First-principles data

r²SCAN+rVV10 run on Sn2Ba6NS (space group Fm-3m) finished: nearest neighbours (Ba–N) = 2.70 Å, nearest neighbours (Ba–S) = 3.03 Å, nearest neighbours (Ba–Sn) = 4.06 Å
r²SCAN run on Ca3Mg2Pt3In (space group Amm2) finished: nearest neighbours (Mg–Pt) = 2.77 Å, nearest neighbours (Pt–In) = 2.81 Å, nearest neighbours (Ca–Pt) = 3.01 Å
r²SCAN run on In5Ir3La2 (space group Cmc21) finished: nearest neighbours (Ir–In) = 2.75 Å, nearest neighbours (La–Ir) = 2.79 Å
r²SCAN run on AlGa2Ag4 (space group P-1) finished: nearest neighbours (Ag–Ag) = 2.78 Å, nearest neighbours (Ag–Al) = 2.79 Å, nearest neighbours (Ag–Ga) = 2.80 Å
r²SCAN run on Zn10Rh2Y (space group Fmmm) finished: nearest neighbours (Rh–Zn) = 2.55 Å, nearest neighbours (Zn–Zn) = 2.56 Å, nearest neighbours (Y–Zn) = 3.01 Å
r²SCAN run on Rb3PuO4 (space group P2/c) finished: nearest neighbours (Pu–O) = 2.05 Å, nearest neighbours (Rb–O) = 2.69 Å
r²SCAN run on YCu2Si2 (space group P4/nmm) finished: nearest neighbours (Cu–Si) = 2.33 Å, nearest neighbours (Y–Si) = 3.04 Å
r²SCAN run on Ba2Ni9B6 (space group R-3c) finished: nearest neighbours (B–B) = 1.73 Å, nearest neighbours (Ni–B) = 2.07 Å, nearest neighbours (Ba–Ni) = 2.95 Å